formula	space group	case	theory	remark	result
CdI2-type HfS<sub>2</sub>	-	Nb<sub>Hf</sub> center	r²SCAN+rVV10 with HSE06 band edges	-	emission width at 300 K (hole capture at charge 0) 0.32 eV
tetragonal scheelite BiVO4	I41/a	O vacancy	r²SCAN with HSE06 band edges	further charges may be stable	emission width at 300 K (hole capture at charge +1) 0.64 eV
In1 O6 Y3	R-3	Va<sub>Y</sub> center	r²SCAN with HSE06 band edges	-	emission width at 300 K (electron capture at charge -2) 0.65 eV
orthorhombic perovskite PrInO<sub>3</sub>	-	In on the Pr site	r²SCAN with HSE06 band edges	further charges may be stable	emission width at 300 K (hole capture at charge -2) 0.59 eV
beta-Si<sub>3</sub>N<sub>4</sub>	-	Se<sub>N</sub> center, Wyckoff 2c, x = 1/3, y = 2/3, z = 0.25	r²SCAN with HSE06 band edges	further charges may be stable	emission width at 300 K (hole capture at charge -1) 0.71 eV
α-Bi<sub>2</sub>O<sub>3</sub>	P2<sub>1</sub>/c	N<sub>O</sub> center, on the 4e position, fractional coordinates 0.28, 0.2, 0.21	r²SCAN with HSE06 band edges	-	emission width at 300 K (electron capture at charge 0) 0.49 eV
double perovskite Sr<sub>2</sub>DyNbO<sub>6</sub>	-	N<sub>O</sub> center, on the 4e position, fractional coordinates 0.35, 0.23, 0.05	r²SCAN with HSE06 band edges	-	emission width at 300 K (electron capture at charge 0) 0.71 eV
ordered BeSnAs<sub>1.5</sub>P<sub>0.5</sub>	C2	Va<sub>As</sub> center, on the 2a site, fractional coordinates 0, 0.8, 0	r²SCAN with HSE06 band edges	-	emission width at 300 K (electron capture at charge +1) 0.25 eV
BaSrGeS4	P21/m	Ge vacancy	r²SCAN+rVV10 with HSE06 band edges	By its imaginary polar vibration the perfect crystal would distort at 0 K, and these numbers are for the undistorted form	emission width at 300 K (hole capture at charge -4) 0.45 eV
Li4Ca(BO3)2	Pnnm	B vacancy	r²SCAN with HSE06 band edges	-	emission width at 300 K (hole capture at charge -2) 0.86 eV
chalcopyrite MgGeAs<sub>2</sub>	-	Ge<sub>i</sub> center	HSE06	further charges may be stable	emission width at 300 K (hole capture at charge +1) 0.30 eV
Cd2BeO3	Cmc21	N on O's site, site 8b at 0.14 0.19 0.55	r²SCAN with HSE06 band edges	-	emission width at 300 K (hole capture at charge -1) 0.45 eV
2H-MoSe<sub>2</sub>	-	F<sub>Se</sub> center	DD-RSH-CAM	-	emission width at 300 K (electron capture at charge +1) 0.31 eV
Ca2BiVO6	Cmc21	F on O's site, site 8b at 0.15 0.5 0.75	r²SCAN with HSE06 band edges	further charges may be stable	emission width at 300 K (hole capture at charge 0) 0.67 eV
B3 MgTe	-	Sb<sub>Te</sub> center	r²SCAN+rVV10 with HSE06 band edges	-	emission width at 300 K (electron capture at charge 0) 0.37 eV
monoclinic RbTaO<sub>3</sub>	-	Mo<sub>Ta</sub> center, Wyckoff 4i, at 0.26 0 0.7 in direct coordinates	r²SCAN with HSE06 band edges	-	emission width at 300 K (hole capture at charge 0) 0.73 eV
Ca3 S2 Se1	P-3m1	Va<sub>Se</sub> center	r²SCAN with HSE06 band edges	further charges may be stable	emission width at 300 K (electron capture at charge +2) 0.41 eV
Mg2 P2 Se6	R-3	F<sub>Se</sub> center	r²SCAN+rVV10 with HSE06 band edges	-	emission width at 300 K (electron capture at charge 0) 0.45 eV
In1 Mg2 N4 P1	Pmn2<sub>1</sub>	Va<sub>Mg</sub> center	r²SCAN with HSE06 band edges	-	emission width at 300 K (electron capture at charge -1) 0.59 eV
15R-ZnS	R3m	S on Zn's site, site 3a at 0 0 0	r²SCAN with HSE06 band edges	-	emission width at 300 K (hole capture at charge -1) 0.52 eV
marcasite-type FeSe<sub>2</sub>	-	P<sub>Se</sub> center	r²SCAN with HSE06 band edges	further charges may be stable	emission width at 300 K (electron capture at charge 0) 0.31 eV
Ba3 Nb2 O9 Zn1	P-3m1	F<sub>O</sub> center, Wyckoff 6i, at 0.17 0.83 0.68 in direct coordinates	r²SCAN with HSE06 band edges	further charges may be stable	emission width at 300 K (hole capture at charge 0) 0.64 eV
Ba1 O3 Sr2	Immm	K<sub>Ba</sub> center	r²SCAN with HSE06 band edges	further charges may be stable	emission width at 300 K (electron capture at charge 0) 0.49 eV
La2 O4 Sr1	Fd-3m	Va<sub>O</sub> center	r²SCAN with HSE06 band edges	further charges may be stable	emission width at 300 K (hole capture at charge +1) 0.52 eV